Calculations on the reaction MoO2Cl2* + H* → MoO2Cl* + HCl* on Si-terminated tetragonal MoSi2(112) precovered with 7.3 H per nm² (1.24 nm² cell) with harmonic transition-state theory on r2SCAN+rVV10//rev-vdW-DF2 (remark: the same calculation in rev-vdW-DF2 missed its lab check on clean surfaces' barriers; the surface itself rearranges; the layer rearranges into a higher form than its reference, and a lower one may exist; an adsorbed state may be short-lived; it may split as it lands; the barrier may be far too high, as the path may not begin at the reactant's lowest pose; may be too fast, as any rise to the separated fragments isn't counted) yield a base-10 logarithm of the per-site forward rate constant in s⁻¹ at 200 °C and unit coverages of -19.8, a base-10 logarithm of the per-site forward rate constant in s⁻¹ at 300 °C and unit coverages of -13.9 and a base-10 logarithm of the per-site forward rate constant in s⁻¹ at 400 °C and unit coverages of -9.8.

With r2SCAN meta-GGA, we obtain for an interstitial Mo atom in low-density a-SiO2 (charge state q = +1, arithmetic mean over cells) (remark: the glass is a bond-switching model) a Bader charge on the molybdenum (Mo) atom before migration of 0.88 e, a net magnetic moment (spin) before the hop of 5 μ_B, a nearest-neighbor distance of Mo in the initial state of migration of 2.27 Å and a strain energy of the glass in the initial state of migration of 0.48 eV.

Calculations on the reaction Mo(cyclo[CCHCHCHCH])(Cp)* → Mo(Cp)* + cyclo[CCHCHCHCH]* on Mo(111) with RPBE//rev-vdW-DF2 (remark: this method puts whole depositions too far uphill; an adsorbate's ring lies on the surface, and has nearly left its metal) yield a ΔE of reaction with adsorbates at infinite separation of -0.76 eV.

With RPBE//r2SCAN+rVV10, we obtain for the reaction O-H* + ZrCp(NMe2)3 → O-Zr(C5H5)(NMe2)2* + HNMe2 (first ligand exchange) on hydroxylated α-phase Al2O3(0001) slab with 5.1 on-top OH and 5.1 bridging OH per nm² (1.37 nm² simulation cell) (remark: not checked against measurements) an E_ads of the unreacted molecule (negative = bound) of 1.23 eV and a reaction energy from separated reactants to separated products, best site found of -0.83 eV.

With LAK ΔSCF on r2SCAN geometries, we obtain for an In atom (with a share of the trapped electrons; neighbours O at 2.20, 2.20, 2.26, 2.27 and 2.42 Å; nearest metal In at 2.84 Å; 3.72 Å from the defect) at interstitial H (charge -1; as a hydroxyl; nearest metals In at 2.5 Å, In at 2.6 Å, In at 2.7 Å, Ga at 2.8 Å and Ga at 3.1 Å) in amorphous In-Ga oxide (In:Ga = 2:1) (remark: not checked against measurements; a learned potential made the glass; metals trap two of the electrons, and in HSE06 such forms are almost never as stable as charge +1; includes a lasting rearrangement of the glass; without the cell's charged background, about 0.2 eV higher per unit of positive charge) a ΔEB(In 3d) with respect to the pristine-film In average of -0.18 eV.

With r2SCAN+rVV10, we obtain for the etch step *Ru + *Cl → RuCl(g) (the Ru is an adatom, and takes Cl from the terrace) on (110) surface of RuAl with 1.0 terrace Cl per nm² (in-plane supercell area: 1.00 nm2) (remark: not checked against measurements; its electronic state is in doubt; r2SCAN+rVV10's magnetism here may be an artefact) a reverse barrier from the adsorbed products of 0.48 eV.

With HSE06 hybrid DFT, we obtain for the B-B pair (B_Al–B_Al) in wurtzite AlN (charge +1, spin 1/2, about C1 symmetry, nucleus: N with 1 B at 1.66 Å and 3 Al at 1.93 to 1.95 Å, 2.49 Å from the atom with the most spin) an a_iso(¹⁴N) of 15.7 MHz, a nitrogen-14 anisotropic hyperfine parameter (A∥ − a)/2 of 4.59 MHz, a ¹⁴N nuclear quadrupole coupling constant of 1.54 MHz, a quadrupolar asymmetry parameter ηQ of 0.22, an integrated spin magnetization in the atom's Voronoi volume of 0.084 electrons and a PAW-sphere s spin population of the atom of 0.006 electrons.

Calculations on C on As's site next to Sn on Ga's site in zinc-blende GaAs in F-43m (charge 0, C3v symmetry, local vibrational mode: the highest of 2, 2-fold degenerate) with r2SCAN meta-GGA yield a KE(defect C)/KE(mode) of 0.94.